At the GGA-PBE level, tetragonal Pb2ZrTiO6 (PZT 50/50) [P4mm] shows a formation enthalpy of -2.4 eV atom⁻¹.
According to CHGNet 0.3.0+D3(BJ) (machine-learned potential), BPS4 [I222] (+2.4% biaxial strain in the (001) plane) (remark: doubtful: it relaxed to a cell whose proportions differ from the given one's by over 8%) has a softest optical mode frequency at q = 0 (negative if unstable) of 51.30 cm⁻¹.
At the MACE-MPA-0 (machine-learned potential) level, spinel zinc gallate shows a V/N of 11 Å^3/atom.
According to MACE-MPA-0 (machine-learned potential), hexagonal Pt4GeV [P-6m2] has a V/N of 15 Å^3/atom.
According to LDA, tetragonal Fe2Sr3O5Br2 [I4/mmm] (+2.25% uniaxial strain along [001], other dimensions held) has a theoretical band gap E_g of 0.0 eV.
According to HSE06, half-Heusler titanium cobalt antimonide (at 6 GPa) has a theoretical band gap E_g of 1.5 eV.
At the PET-OMat-S (machine-learned potential) level, C15 CaIr2 [Fd-3m] shows a formation enthalpy of -0.5 eV atom⁻¹.
At the PBE+D3 level, BeCd3Se2Te2 [P3m1] shows a theoretical minimum direct band gap of 0.412 eV.
According to GGA-PBEsol, orthorhombic Nb2Ti2Si3Ge [Pmm2] has a formation enthalpy of -0.5 eV atom⁻¹.
According to GGA-PBE, Ti6NbN7 [R-3m] (at 9 GPa) has a V/N of 9 Å^3/atom.
At the GGA-PBEsol level, rhombohedral Co7Mo3Nb2W [R3m] (+0.75% biaxial strain in the (11-20) plane) shows a net magnetization of 0.1 μB per atom.
According to r²SCAN, tetragonal Ba2SbTaO6 [P4/mmm] (remark: doubtful: it includes the strain energy of another functional's geometry) has a formation enthalpy of -2.7 eV atom⁻¹.